Calculated properties

## Ru-for-Ti substitutional defect at the coincidence heterointerface between C54 TiSi2(001) and Ta-terminated WC-type TaN(0001), one solute atom per 1.38 nm², matched at 7:19 surface cells, rotated by 4.2°, TaN strained by -1.2% and -1.8%, with a the shortest axis and c the longest
PBEsol results
remark: not checked against measurements; an idealized interface, with no sites tried inside the TaN
segregation energy at the most stable site, relative to a substitutional site in bulk TiSi2 (negative = favorable segregation): -0.72 eV

## ruthenium substituted on a Ti site at the CSL interface between C54-type TiSi2(001) and bcc Ta(110), substituting on the most compressed Ti site, one solute atom per 1.18 nm², matched at 6:15 surface cells, rotated by 10.7°, Ta strained by 1.6% and 0.2%, with a the shortest axis and c the longest
r²SCAN results
remark: not checked against measurements; an idealized interface, with no sites tried inside the Ta
segregation energy relative to a substitutional site in bulk TiSi2 (negative = favorable segregation): -0.07 eV

## Mo-for-Ti substitution at the (113) twin interface in TiSi2 with the C54 structure, substituting for Ti 0.5 Å from the boundary plane, one solute atom per 0.72 nm², with a the shortest axis and c the longest
r²SCAN results
remark: not checked against measurements
segregation energy relative to a substitutional site in bulk TiSi2 (negative = favorable segregation): 0.31 eV

## Co_Si at the coincidence-site interface between C54 TiSi2(001) and bilayer graphene, substituting for Si 3.7 Å from the interface plane, one solute atom per 0.59 nm², matched at 1:4 surface cells, rotated by 0.1°, graphene strained by -2.8% and -3.4%, with a the shortest axis and c the longest
r²SCAN+rVV10 results
remark: not checked against measurements; an idealized interface, with no sites tried inside the graphene
segregation energy relative to a substitutional site in bulk TiSi2 (negative = favorable segregation): -0.75 eV